{"compound": "cubic KAg3ZrSe4", "space_group": "P-43m", "method": "AM05", "bulk elastic modulus [GPa]": 32}
{"compound": "Cd3In2GaP3Se3", "space_group": "Cm", "system": "-0.8% biaxial strain in the (010) plane", "method": "DFT (PBEsol)", "cell volume per atom [Å³ per atom]": 25}
{"compound": "hexagonal Cu3Ag", "space_group": "P-6m2", "method": "WC", "density of states N(E) averaged over approximately EF ± 0.2 eV [states/eV per atom]": 0.315, "Fermi-surface average of vF [10⁵ m/s]": 10.41, "shear modulus (VRH average) [GPa]": 45.13, "Hill Young's modulus EH [GPa]": 122.8, "elastic stiffness constant C11 [GPa]": 218.5, "elastic stiffness constant C12 [GPa]": 138.6}
{"compound": "orthorhombic CsMg2Zn2As3", "space_group": "Pmmm", "method": "DFT (PBEsol)", "bulk elastic modulus [GPa]": 33}
{"compound": "monoclinic ZrSn3Se8", "space_group": "P2/m", "method": "rVV10", "density of states N(E) averaged over approximately EF ± 0.4 eV [states/eV per atom]": 0.339, "shear modulus (VRH average) [GPa]": 15.75, "Hill Young's modulus EH [GPa]": 41.16, "Hill-averaged Poisson ratio": 0.307}
{"compound": "rhombohedral InZnAsO", "space_group": "R-3m", "method": "SevenNet-0 (machine-learned potential)", "remark": "without LO-TO splitting", "highest optical phonon frequency at Γ [cm⁻¹]": 427}
{"compound": "monoclinic KLa2NbO6", "space_group": "C2/m", "system": "ε_biax = -1.5% in the (010) plane", "method": "HSE06 hybrid DFT", "lowest ω_opt(Γ) (< 0 if imaginary) [cm⁻¹]": 96.25}
{"compound": "Pt2Cu2AsPS4", "space_group": "Cm", "system": "at 4 GPa", "method": "r2SCAN meta-GGA", "cell volume per atom [Å³ per atom]": 17}
{"compound": "NbMo3S2Se6", "space_group": "P3m1", "method": "MS-PBEl", "remark": "doubtful: it includes the strain energy of another functional's geometry", "E_form [eV/atom]": -0.7}
{"compound": "tetragonal Pt2CuGa", "space_group": "I4/mmm", "method": "DFT-LDA", "computed electronic band gap [eV]": 0.0}
{"compound": "AgPtCu4", "space_group": "F-43m", "method": "EAM (force field)", "polycrystalline longitudinal elastic wave velocity vl [km/s]": 4.389, "shear sound speed (polycrystalline) [km/s]": 2.250, "Debye temperature ΘD from the average sound velocity [K]": 319.8}
{"compound": "tetragonal PdIn2", "space_group": "I4/mcm", "method": "PET-OMat-S (machine-learned potential)", "remark": "without LO-TO splitting", "highest optical phonon frequency at Γ [cm⁻¹]": 175}
{"compound": "hexagonal TaRhCo", "space_group": "P63/mmc", "system": "ε_biax = -1.5% in the (0001) plane", "method": "HSE06 hybrid DFT", "remark": "without LO-TO splitting", "highest optical phonon frequency at Γ [cm⁻¹]": 255}
{"compound": "cubic MgScIrPb", "space_group": "F-43m", "method": "r2SCAN meta-GGA", "E_form [eV/atom]": -0.4}
{"compound": "orthorhombic Nb2Ga3Pd3", "space_group": "C222", "method": "r2SCAN meta-GGA", "computed electronic band gap [eV]": 0.0}
{"compound": "triclinic Na2La4Ta2S11O", "space_group": "P1", "method": "DFT (PBEsol)", "static εr": 28}